Computed values

[r2SCAN] Ca2Ir2Si2C (C2/m): 5d orbital population per Ir atom (occupied states) = 7.9, EF-referenced center of mass of the occupied Ir 5d partial DOS = -4.15 eV, 3p orbital population per Si atom (occupied states) = 3.2, EF-referenced center of mass of the occupied Si 3p partial DOS = -3.82 eV, 2p orbital population per C atom (occupied states) = 3.3, EF-referenced center of mass of the occupied C 2p partial DOS = -5.04 eV
[r2SCAN] Sn2Co2Zr (Pmmn, No. 59): 5p orbital population per Sn atom (occupied states) = 2.8, EF-referenced center of mass of the occupied Sn 5p partial DOS = -3.47 eV
[r2SCAN+rVV10] Cs2B12Br12 (R-3, No. 148): 5p orbital population per Cs atom (occupied states) = 6.0, centroid of the occupied Cs 5p PDOS (E_VBM = 0) = -7.11 eV, 2p orbital population per B atom (occupied states) = 2.3, 4p orbital population per Br atom (occupied states) = 5.2, centroid of the occupied Br 4p PDOS (E_VBM = 0) = -1.76 eV
[r2SCAN] Al2ZnV (P4/mmm, No. 123): 3d orbital population per V atom (occupied states) = 4.2, EF-referenced center of mass of the occupied V 3d partial DOS = -1.72 eV, 3d orbital population per Zn atom (occupied states) = 9.9, EF-referenced center of mass of the occupied Zn 3d partial DOS = -7.95 eV, 3p orbital population per Al atom (occupied states) = 2.6, EF-referenced center of mass of the occupied Al 3p partial DOS = -4.10 eV
[r2SCAN] CoMoB3 (Cmcm, No. 63): 4d orbital population per Mo atom (occupied states) = 5.1, EF-referenced center of mass of the occupied Mo 4d partial DOS = -4.74 eV, 3d orbital population per Co atom (occupied states) = 7.8, EF-referenced center of mass of the occupied Co 3d partial DOS = -2.54 eV, 2p orbital population per B atom (occupied states) = 2.5, EF-referenced center of mass of the occupied B 2p partial DOS = -6.47 eV
[r2SCAN] FeVB (Pmma, No. 51): 3d orbital population per V atom (occupied states) = 3.9, EF-referenced center of mass of the occupied V 3d partial DOS = -2.59 eV, 3d orbital population per Fe atom (occupied states) = 6.8, EF-referenced center of mass of the occupied Fe 3d partial DOS = -2.57 eV, 2p orbital population per B atom (occupied states) = 2.7, EF-referenced center of mass of the occupied B 2p partial DOS = -4.26 eV
[r2SCAN] Ga3Ti2Zr4C3 (C2/c, No. 15): 4p orbital population per Ga atom (occupied states) = 2.3, EF-referenced center of mass of the occupied Ga 4p partial DOS = -2.25 eV, 2p orbital population per C atom (occupied states) = 3.3, EF-referenced center of mass of the occupied C 2p partial DOS = -3.21 eV
[r2SCAN+U] chromic arsenate (CrAsO4) (Pnma, No. 62): 2p orbital population per O atom (occupied states) = 5.0, centroid of the occupied O 2p PDOS (E_VBM = 0) = -3.52 eV
[r2SCAN] In4HgZr5 (P4/mmm, No. 123): 4d orbital population per Zr atom (occupied states) = 3.2, EF-referenced center of mass of the occupied Zr 4d partial DOS = -1.57 eV, 5d orbital population per Hg atom (occupied states) = 9.8, EF-referenced center of mass of the occupied Hg 5d partial DOS = -7.78 eV, 5s orbital population per In atom (occupied states) = 1.1, EF-referenced center of mass of the occupied In 5s partial DOS = -6.18 eV
[r2SCAN] BiAu6Ag (P4/mmm, No. 123): 6p orbital population per Bi atom (occupied states) = 3.3, EF-referenced center of mass of the occupied Bi 6p partial DOS = -4.08 eV
[r2SCAN+rVV10] Ba2OIF (Cmme, No. 67): 2p orbital population per F atom (occupied states) = 5.8, centroid of the occupied F 2p PDOS (E_VBM = 0) = -3.63 eV
[r2SCAN+rVV10] NpB2O6 (C2): 2p orbital population per O atom (occupied states) = 4.6, centroid of the occupied O 2p PDOS (E_VBM = 0) = -3.61 eV
[r2SCAN+rVV10] ZnNa4P2 (R-3m, No. 166): 3d orbital population per Zn atom (occupied states) = 9.9, centroid of the occupied Zn 3d PDOS (E_VBM = 0) = -6.90 eV, 3p orbital population per P atom (occupied states) = 4.7, centroid of the occupied P 3p PDOS (E_VBM = 0) = -1.30 eV
[r2SCAN] Au2AgNb (P4/mmm, No. 123): 4d orbital population per Nb atom (occupied states) = 4.3, EF-referenced center of mass of the occupied Nb 4d partial DOS = -2.39 eV, 4d orbital population per Ag atom (occupied states) = 9.9, EF-referenced center of mass of the occupied Ag 4d partial DOS = -4.55 eV, 5d orbital population per Au atom (occupied states) = 9.6, EF-referenced center of mass of the occupied Au 5d partial DOS = -4.99 eV
[r2SCAN] CuLaGe (I41md, No. 109): 5d orbital population per La atom (occupied states) = 2.1, EF-referenced center of mass of the occupied La 5d partial DOS = -2.27 eV, 4f orbital population per La atom (occupied states) = 0.2, EF-referenced center of mass of the occupied La 4f partial DOS = -1.56 eV, 3d orbital population per Cu atom (occupied states) = 9.7, EF-referenced center of mass of the occupied Cu 3d partial DOS = -3.30 eV
[r2SCAN+rVV10] ScCuTlSe3 (P21/m, No. 11): 6s orbital population per Tl atom (occupied states) = 1.9, EF-referenced center of mass of the occupied Tl 6s partial DOS = -4.32 eV, 6p orbital population per Tl atom (occupied states) = 1.0, 3d orbital population per Cu atom (occupied states) = 9.6, EF-referenced center of mass of the occupied Cu 3d partial DOS = -2.45 eV, 3d orbital population per Sc atom (occupied states) = 1.7